Calculated properties

| Formula | Space group | Case | Theory | Remark | N(E) within ~0.2 eV of E_F [states/eV per atom] |
|---|---|---|---|---|---|
| YTi2N3 | I4/mmm | +1% biaxial strain in the (001) plane | SCAN | doubtful: the average over energy may be far from the value at the Fermi level itself, and can even change the other way | 0.408 |